First-principles data

According to DFT-PBEsol, SnSi2Ge3 (Imm2) (-1.2% biaxial strain in the (001) plane) has a lowest optical phonon at the zone centre (negative if imaginary) of 58.68 cm⁻¹.

At the DFT-PBEsol level, a two-dimensional crystal of InGaSe3 (-2% uniaxial strain in its plane, at right angles to a shortest lattice vector) shows a calculated band gap of 0.38 eV.

According to WC, Al3P2As (P3m1) has a hole mass (harmonic mean over directions) of 0.307 m_e.

According to DFT-PBEsol, L12 PtNi3 (Pm-3m) has a net magnetic moment of 0.65 μB per atom. Experimentally, PtNi3 (Pm-3m) has a saturation moment per atom of 0.415 μB (Cu3Au type, 0 K, ordered state).

According to AM05, C15 HfZn2 has a density of states within about 0.2 eV of the Fermi level of 1.140 states/eV per atom.

At the SevenNet-l3i5 (machine-learned potential) level, Co5Pd3 (Pm) (-0.5% biaxial strain in the (100) plane) shows an energy relative to the unstrained cell of 0.542 meV/atom and a mean in-plane stress, positive in tension of -1.331 GPa.

At the PBE+D3(BJ) level, ScTaSe2Te2 (P3m1) (+2% uniaxial strain along [11-20], other dimensions held) (remark: doubtful: the k-mesh, or the interpolation on it, may be too coarse) shows a density of states within about 0.2 eV of the Fermi level of 0.649 states/eV per atom.

At the DFT-HSE06 level, a two-dimensional crystal of Bi2InSbTe6 (+2% biaxial strain in its plane) (remark: doubtful) shows an ionization potential of 5.58 eV.

According to HSE06@PBE, brucite MgH2O2 (P-3m1) (+6.75% shear strain between [0001] and [1-100]) has a calculated band gap of 6.34 eV.

According to DFT (LDA), SnOS (P2_13) (+3% uniaxial strain along [110]) has a volume of 15.4 Å³ per atom.

According to DFT (LDA), CaMnAsBi (I4/mmm) (+1.5% biaxial strain in the (001) plane) has a calculated band gap of 0.00 eV.

At the DFT-r2SCAN level, a sheet of WMo3O12 (remark: doubtful) shows an electron affinity of 7.99 eV.

At the HSE06@PBE level, GeSi2O6 (C2) (on the lattice of SnSi2O6) shows a calculated band gap of 6.12 eV.

According to DFT-PBEsol, Zr4PtZn (C2/m) (+2% biaxial strain in the (001) plane) has a lattice constant a of 11.54 Å, a lattice constant b of 3.379 Å, a lattice constant c of 6.411 Å, a density of 8.659 g/cm³, a mean distance to the nearest neighbour of 2.892 Å and a shortest distance from Zn to its first shell of neighbours of 2.889 Å.

According to LAK, Rh has a density of states within about 0.2 eV of the Fermi level of 1.380 states/eV per atom, a mean Fermi velocity of 5.897 10⁵ m/s, a shear modulus (Hill average) of 133.8 GPa, a Young's modulus (Hill average) of 334.6 GPa, an elastic constant C11 of 358.6 GPa and an elastic constant C12 of 156.2 GPa. Experiment gives Rh (Fm-3m) a shear modulus of 153 GPa, a Young's modulus of 379 GPa (fcc, 293 K), a C11 of 413 GPa (single crystal) and a C12 of 194 GPa (single crystal).

According to DFT-PBEsol, RuCo3Si4 (R3) (-2% biaxial strain in the (0001) plane) has a lattice constant a of 6.192 Å, a lattice constant c of 7.928 Å, a density of 7.384 g/cm³, a mean distance to the nearest neighbour of 2.293 Å, a shortest distance from Ru to its first shell of neighbours of 2.341 Å and a longest distance from Ru to its first shell of neighbours of 2.758 Å.